Within r2SCAN on HSE06 geometries, Zn on Sn's site in rutile SnO2 (P42/mnm) (charge +1, spin 3/2, about Cs symmetry, nucleus: Zn with 3 O at 1.94 to 1.95 Å, part of the defect, 2.36 Å from the atom with the most spin) (remark: a lower, rearranged state exists) is found to have a ⁶⁷Zn electric quadrupole coupling e²qQ/h of 23.0 MHz and an atomic spin population (Voronoi partitioning) of 0.015 electrons.
Within DD-RSH-CAM, a substitutional antimony impurity at the aluminum site (Sb_Al) in ordered Ga0.75Al0.25P (P-43m, #215) (chemically ordered alloy) is found to have a highest stable charge q of 2 e.
Within HSE06 on r2SCAN geometries, an O atom (bonded to 2 Ga and 1 Zn; 3.51 Å from the defect) at interstitial H (charge -1; as a hydroxyl; nearest metals Zn at 2.4 Å, Zn at 2.5 Å, Ga at 2.6 Å, Ga at 2.8 Å and Zn at 3.0 Å) in amorphous ternary oxide containing gallium and zinc in a mole ratio of 1 to 1 (remark: such values missed their lab check; a learned potential made the glass; metals trap two of the electrons; includes a lasting rearrangement of the glass) is found to have a ¹⁷O C_Q of -5.30 MHz.
A Ga atom (with a share of the trapped electrons; neighbours O at 1.87, 1.87 and 1.91 Å; nearest metal Ga at 2.41 Å; 1.45 Å from the defect) at an O vacancy (charge 0; the missing O was bonded to 2 Ga and 1 Zn; nearest metals Ga at 1.4 Å, Ga at 1.6 Å, Zn at 2.3 Å, Ga at 2.8 Å and Ga at 3.2 Å) in amorphous ternary oxide containing gallium and zinc in a mole ratio of 5 to 1 was studied in LAK on r2SCAN geometries (remark: such values missed their lab check; a learned potential made the glass; the sign means little, as η is near 1), where its gallium-71 quadrupolar coupling C_Q equals 15.6 MHz and its η (EFG) equals 1.
a Pca2_1 Hf0.5Zr0.5O2 (001) slab in vacuum (6 cation layers) (polar axis ∥ c, alternating Hf/Zr planes, 1 × (O → 2 F) per face per 26 Å², +/− faces from as-cut P) was studied in one-shot HSE06 on r2SCAN+rVV10 orbitals and geometries (remark: not checked against measurements; the film left that phase as it relaxed, and what it became depends on the search), where its slab excess energy over the bulk crystal and isolated HF and H2O at 0 K, divided by the combined area of both faces equals -0.258 J/m² and its energy measured from bulk monoclinic (P21/c) and reservoirs of free HF and H2O at 0 K equals -4.3 meV per cation.
Within rev-vdW-DF2, OH adsorbed on Mo(110) precovered with 1.1 PhMe per nm² (1.75 nm² cell) is found to have a shortest O–Mo bond length between adsorbate and surface of 2.14 Å and a d(O–H) in the adsorbate of 0.97 Å.
The ligand transfer O* + TaF5 → O-TaF4* + F*, which hands F to a top Mg atom (originally bonded to 5 O) on unpassivated MgO(100) surface (lateral cell area of 1.41 nm²) was studied in rev-vdW-DF2//r2SCAN+rVV10 (remark: not checked against measurements; a higher saddle may lie on the way; a lower path may exist; the saddle may be that of another motion), where its ΔE‡ relative to the adsorbed state equals 2.55 eV, its transition-state energy relative to the separated reactants equals -0.24 eV and its Ea,rev equals 0.12 eV.
Within HISS + one-dimensional multiphonon theory with HSE06 coupling, a phosphorus self-interstitial (P_i) in GaP (μ_tot(q = +1) = 0 μB, μ_tot(q = 0) = 1 μB, q = +1 in a metastable atomic configuration) (remark: such values missed their lab check badly, and real capture can be far faster) is found to have a direct multiphonon hole capture cross-section at 300 K, charge state 0 of 9.5e-17 cm².
Within harmonic transition-state theory on rev-vdW-DF2, HfBr4(ads) → HfBr3(ads) + Br(ads) on HfSi(210) (Si termination, b < c < a setting) (remark: this method missed its lab check on barriers) is found to have a log10(kf/s⁻¹) at 200 °C of 8.6, a log10(kf/s⁻¹) at 300 °C of 9.3, a log10(kf/s⁻¹) at 400 °C of 9.8, a base-10 logarithm of the per-site reverse rate constant in s⁻¹ at 300 °C and unit coverages of 8.1 and a log10 γ at 300 °C, γ = reaction probability per gas-surface collision of 0.0.
Within DD-r2SCAN, a substitutional carbon impurity at the oxygen site (C_O) in A-type La2O3 (μ_tot(q = +6) = 0 μB, μ_tot(q = +5) = 1 μB, q = +5 in a metastable atomic configuration) (remark: it has rearranged away from the named sites; one charge is never the lowest (negative U); an unsure charge correction) is found to have a transition level ε(6+/5+) measured from the VBM of 3.46 eV and a transition level ε(6+/5+) measured down from the CBM of 2.58 eV.
Within r2SCAN ΔSCF on r2SCAN+rVV10 geometries, a C atom (in CHO2; bonded to H and 2 O) of reacted HCOOH (split into CHO2 (on Y) and H (on O)) on clean (111) facet of bixbyite-structured Y2O3 (θ = 0.52 nm⁻²) (remark: not checked against measurements; other products may be lower; less sure, as electrons probably drifted into a level that the hole pulls down) is found to have a ΔEb(C 1s) relative to the C site with bonds to H and 2 O in an isolated HCOOH molecule of -2.16 eV and a CLS_FS of C 1s with respect to C bonded to H and 2 O in gaseous HCOOH of -2.10 eV.
an adlayer of CH on Al-terminated NiAl(100) (1.0 nm² cell) was studied in rev-vdW-DF2, where its work function at a coverage of 1.0 per nm² equals 4.09 eV, its average QTAIM (Bader) charge per adsorbate at 1.0 nm⁻² equals -2.15 e, its work function at a coverage of 4.0 per nm² equals 3.79 eV, its average QTAIM (Bader) charge per adsorbate at 4.0 nm⁻² equals -2.15 e, its work function at a coverage of 8.0 per nm² equals 3.67 eV and its average QTAIM (Bader) charge per adsorbate at 8.0 nm⁻² equals -2.08 e.
Within HISS, hydrogen interstitial (H_i) in amorphous In-Hf oxide with In:Hf = 5:1 (remark: a learned potential made the glass; the activation energy is too high, to judge by measurements on In-Ga-Zn oxides) is found to have a std. dev. over samples of the long-range hopping barrier from the deepest site, charge +1 of 0.19 eV.
Co on C's site in C (Fd-3m) (charge -1, spin 1, about C3v symmetry, nucleus: C with 4 C at 1.54 to 1.56 Å, 2.94 Å from the atom with the most spin, mean of 3 alike) was studied in HSE, where its ¹³C hyperfine A-tensor eigenvalue closest to zero equals 3.84 MHz, its principal ¹³C hyperfine coupling constant of intermediate magnitude equals 4.70 MHz, its principal ¹³C hyperfine coupling constant of largest magnitude equals 5.85 MHz and its core spin-polarisation contribution to the ¹³C Fermi contact term equals -0.58 MHz.
Within r²SCAN, an O atom (bonded to 4 Zn; 1.57 Å from the defect) at interstitial H (charge +1; as a hydroxyl; nearest metals Zn at 2.2 Å, Zn at 2.3 Å, Zn at 2.4 Å, Zn at 2.5 Å and Zn at 2.6 Å) in amorphous ternary oxide containing indium and zinc in a mole ratio of 1 to 5 (remark: not checked against measurements; a learned potential made the glass; without the cell's charged background, about 0.2 eV higher per unit of positive charge; with the core hole its sign may differ) is found to have an initial-state O 1s core-level binding energy shift relative to the O average in the defect-free film of 0.17 eV and an initial-state ΔBE(O 1s) vs. the same atom without the defect of 0.34 eV.
Within r²SCAN, a carbon-on-silicon antisite defect paired with a substitutional oxygen impurity at the carbon site (C_Si–O_C) in 4H-SiC (4H polytype, charge +1, Cs symmetry, atom: the defect's O, with 3 Si as neighbours) is found to have a maximum eigenvalue of the atom's 3×3 on-site Hessian block (all other atoms frozen) of 15.9 eV/Å², an on-site IFC (intermediate axis, other atoms fixed) of 15.4 eV/Å² and an on-site force constant along the softest direction (all other atoms fixed) of 9.69 eV/Å².
An In atom (bonded to 5 O at 2.04 to 2.19 Å) in amorphous indium gallium zinc oxide with an atomic ratio of In:Ga:Zn = 10:1:1 (sample 5, generated by quenching, no defect introduced) was studied in LAK on r2SCAN geometries (remark: such values missed their lab check, which had only other elements; a learned potential made the glass), where its ¹¹⁵In C_Q equals -158 MHz.
Within PBEsol on rescaled r2SCAN geometries, a free-standing (0001) nanofilm (thickness 1.31 nm) of TaSi2 (P6_222, #180) (6-monolayer film, J ∥ [11-20], 300 K) (remark: not checked against measurements) is found to have a ballistic conductance per unit width at E − EF = -0.2 eV of 10.5 G₀/nm, a ballistic conductance per unit width at E − EF = -0.1 eV of 9.70 G₀/nm, a ballistic conductance per unit width at E − EF = +0.1 eV of 9.82 G₀/nm and a ballistic conductance per unit width at E − EF = +0.2 eV of 9.31 G₀/nm.
Within r²SCAN, a substitutional tantalum impurity at the hafnium site paired with hydrogen in an interstitial position (Ta_Hf–H_i) in monoclinic HfO2 (μ_tot(q = +2) = 0 μB, μ_tot(q = +1) = 1 μB, q = +1 in a metastable atomic configuration) (remark: one charge is never the lowest (negative U); the pair isn't bound at some charges) is found to have a ΔQ (+2/+1) of 1.40 amu^½ Å and a largest shift in atomic position between the relaxed +2 and +1 charge states of 0.17 Å.
A substitutional rhenium impurity at the aluminum site (Re_Al) in Al7BN8 (Cm, #8) (ordered alloy, 4-fold N-coordinated 4b site, mean host bond length 1.90 Å, pure-element chemical potentials) was studied in HSE (remark: a hybrid suits this metal reservoir poorly; not checked against measurements), where its midgap formation energy equals 5.91 eV, its favored charge state for the Fermi level at the gap center equals 1 e, its ΔEf(q = +4) with the Fermi energy at the VBM equals -0.95 eV, its ΔEf(q = +3) with the Fermi energy at the VBM equals -0.41 eV, its ΔEf(q = +2) with the Fermi energy at the VBM equals 0.99 eV and its ΔEf(q = +1) with the Fermi energy at the VBM equals 3.39 eV.
Within HSE, C on La's site in rhombohedral LaAlO3 (R-3c) is found to have a nearest-neighbor C-O distance (charge state -3) of 1.60 Å and a Δr(C) from the lattice site, q = -3 of 1.28 Å.
A C atom (in C9H21O3Ti; bonded to H, O and 2 C; one of 3 alike) of the adsorbed product of the step O-H* + Ti(OiPr)4 → O-Ti(OiPr)3* + iPrOH on hydroxylated α-Al2O3(0001), with 15.3 bridging OH per nm² (coverage 0.73 per nm²) was studied in r2SCAN ΔSCF on r2SCAN+rVV10 geometries (remark: not checked against measurements; the product may have lower forms), where its initial-state part of the C 1s shift (relative to C bonded to H, O and 2 C in gaseous Ti(OiPr)4) equals -0.64 eV.
Within r2SCAN ΔSCF on r2SCAN+rVV10 geometries, a surface C atom (bonded to 4 H; 0.7 Å above the adsorbate-free surface's top heavy atom) beside reacted atomic H (turned into CH4 (with CH3 from the slab, with no bond to the surface)) on α-cristobalite SiO2(101) surface with 2.4 OSi(CH3)3 and 2.4 OH groups per nm² (θ = 0.61 nm⁻²) (remark: its lab check passed, but had no case like this; one of several forms of this termination; other products may be lower) is found to have a BE(C 1s) relative to E_vac of the surface prior to adsorption (single-line experimental calibration) of 289.74 eV.
Within PBE0-D3(BJ)//ωB97X-D3(BJ), the gas-phase protolysis MoHCp(CO)3 + N2H4 → Mo(NH2NH)Cp(CO)3 + H2 (remark: the same calculation in ωB97M-V missed its lab check on activation energies; part of the path wasn't followed, so the barrier may be higher) is found to have a H(TS) − H(separated reactants) at 298 K on the singlet (S = 0) surface of 234.4 kJ mol⁻¹.